Calculated properties

We ran r2SCAN+SOC on In7Ag (space group P-6m2) (remark: doubtful: it includes the strain energy of another functional's geometry) and found that its ΔE_mix vs. P63/mmc Ag and P63/mmc In is 41.58 meV per atom.